With LDA, we obtain for CoHfP (space group P-62m) a mean density of states in a window of roughly ±0.2 eV centred on EF of 0.585 states/eV per atom.